DFT results

At the DFT (r2SCAN) level, tetragonal HfSrO₃ (001) (space group I4/mcm) shows a surface energy per unit area of 1.34 J/m2.
According to r2SCAN+rVV10, PbKPS₄ (101) (space group Pnma) has a surface energy per unit area of 0.29 J/m2.
According to DFT (r2SCAN), the (100) surface of Fe14CoAl (space group Cmmm) has a surface energy per unit area of 2.42 J/m2.
At the r2SCAN+rVV10 level, the (211) surface of KAgSe (potassium silver selenide) (space group P4/nmm) shows a surface energy per unit area of 0.49 J/m2.
According to r2SCAN+rVV10, Mg₄Se₃S (210) (space group P-43m) has a surface energy per unit area of 0.98 J/m2.
At the DFT (r2SCAN) level, the (10-10) surface of MnPd₅ intermetallic (space group P-62m) shows a surface energy per unit area of 1.75 J/m2.
According to DFT (r2SCAN), the (110) surface of Ni₄BeZn₃ intermetallic (space group P4/mmm) (spin-unpolarized) has a surface energy per unit area of 2.03 J/m2.
According to r2SCAN+rVV10, Cd₂GeSiAs₄ (114) (space group I-4) has a surface energy per unit area of 0.83 J/m2.
At the DFT (r2SCAN) level, the (20-3) surface of La₂Al₇ intermetallic (space group C2/m) shows a surface energy per unit area of 0.94 J/m2.
According to r2SCAN+rVV10, the (221) surface of CsHg3Bi (space group Cmcm) (remark: perhaps lowered by a distortion) has a surface energy per unit area of 0.43 J/m2.
At the DFT (r2SCAN) level, the (011) surface of MnVO₄ (manganese vanadium oxide) (space group Cmcm) shows a surface energy per unit area of 0.43 J/m2.
At the DFT (r2SCAN) level, the (011) surface of CuZn3GaS5 (space group P1) shows a surface energy per unit area of 0.50 J/m2.
At the DFT (r2SCAN) level, the (01-18) surface of ZrNb3C4 (space group R-3m) shows a surface energy per unit area of 1.60 J/m2.
At the DFT (r2SCAN) level, the (0001) surface of Bi10Te3 (space group R-3m) shows a surface energy per unit area of 0.10 J/m2.
At the DFT (r2SCAN) level, the (20-21) surface of Nb₃GaC₂ (niobium gallium carbide) (space group P6₃/mmc) shows a surface energy per unit area of 2.18 J/m2.
At the DFT (r2SCAN) level, the (51-1) surface of Fe₈Co₂Ga intermetallic (space group C2/m) shows a surface energy per unit area of 2.36 J/m2.
At the DFT (r2SCAN) level, the (001) surface of Ca2Si2Sb3P (space group C2) (remark: may be polar) shows a surface energy per unit area of 0.56 J/m2.
At the DFT (r2SCAN) level, the (010) surface of NaCuZrS₃ (sodium copper zirconium sulfide) (space group Cmcm) (remark: may be polar) shows a surface energy per unit area of 0.72 J/m2.
According to DFT (r2SCAN), the (11-20) surface of Ag₃BiMg₂O₆ (silver bismuth magnesium oxide) (space group R-3c) has a surface energy per unit area of 0.93 J/m2.
According to DFT (r2SCAN), the (010) surface of SrCaLaBiO6 (space group Pc) has a surface energy per unit area of 1.07 J/m2.
According to r2SCAN+U, the (100) surface of SmCrO3 (space group Pnma) has a surface energy per unit area of 1.73 J/m2.
At the DFT (r2SCAN) level, the (10-10) surface of Y₃Rh₄Hg intermetallic (space group R-3m) shows a surface energy per unit area of 1.51 J/m2.
At the r2SCAN+rVV10 level, the (20-3) surface of BiSe2 (space group C2/m) (remark: may be polar) shows a surface energy per unit area of 0.51 J/m2.
At the DFT (r2SCAN) level, V₂As₂₄O₄₁ (011) (space group P222) shows a surface energy per unit area of 0.02 J/m2.